Simulation summary

We ran OFR2 on intermetallic RuNi3Cu4 (Cmm2) and found that its magnetic moment is 0.16 Bohr magnetons per atom. We ran HSEsol on Zr2TiV6Mn3 (Immm) (+1% uniaxial strain along [001], other dimensions held) and found that its mean density of states in a window of roughly ±0.4 eV centred on EF is 0.752 states/eV per atom. When Mn2Ti2CSi2 (I4/mmm) (in the unit cell of Mn2Zr2CSi2) is calculated with PBEsol+SOC, the mean density of states in a window of roughly ±0.2 eV centred on EF is 0.780 states/eV per atom, the largest on-site spin moment is 1.091 μB and the largest single-atom μ_orb (magnitude) is 0.014 μB. When intermetallic AuCuIn2Bi4 (P3m1) (under biaxial strain of +1% in the (0001) plane) is calculated with r2SCAN, the mean density of states in a window of roughly ±0.2 eV centred on EF is 0.484 states/eV per atom, the E(ε) − E(0) is 1.034 meV atom⁻¹ and the average in-plane stress (σxx + σyy)/2 (tensile > 0) is 0.625 GPa. When MgCu2-type ScNi2 (under uniaxial strain of -2% in the [001] direction) is calculated with HSE06, the mean density of states in a window of roughly ±0.2 eV centred on EF is 0.450 states/eV per atom. When OCl2 (I41/amd) is calculated with HSE06+D3, the a is 7.869 Å, the c is 9.855 Å, the calculated density is 1.892 g/cm³, the average nearest-neighbor distance ⟨dNN⟩ is 1.680 Å, the shortest O–neighbor distance in the first coordination shell is 1.680 Å and the longest O–X distance (X = first-shell neighbor) is 1.680 Å. When USSe (Pnma) is calculated with rVV10, the magnetic moment is 0.67 Bohr magnetons per atom. As measured, USSe (Pnma) has a saturation moment per atom of 0.333 μB (PbCl2 type). When RbGaHf2O6 (P4/mmm) (+1.5% biaxial strain in the (110) plane) is calculated with PBEsol, the electron effective mass is 0.44 mₑ. We ran WC on the titanium platinum nickel silicide Ti3Pt2NiSi3 (P3m1) and found that its electron effective mass is 1.82 mₑ. We ran mBJ on the rubidium copper manganese telluride RbCuMnTe2 (I-4m2) (uniaxial ε_[001] = +2.4%, ε⊥ = 0) and found that its magnetic moment is 1.00 Bohr magnetons per atom. When the vanadium tungsten selenide VW3Se8 (Pmm2) (under biaxial strain of -1.5% in the (010) plane) is calculated with rev-vdW-DF2, the volume per atom is 19.9 Å³/atom. When MgSn3 (Pm-3m) (on the lattice of LaSn3) is calculated with MACE-MPA-0 (machine-learned potential), the lowest optical phonon frequency at Γ (imaginary shown as negative) is 19.39 cm^-1.